DFT results

compound, space group, theory, remark, DOS within ~0.4 eV of E_F [states/eV per atom], spin polarization ratio near the Fermi energy [%], shear modulus (VRH average) [GPa], Hill-averaged Young's modulus [GPa], largest on-site spin moment [μ_B], Voigt-Reuss-Hill Poisson ratio ν_VRH
orthorhombic Fe5Ir7, No. 65, r2SCAN, not the ground state, 0.965, -5.27, 51.61, 144.9, 3.099, 0.404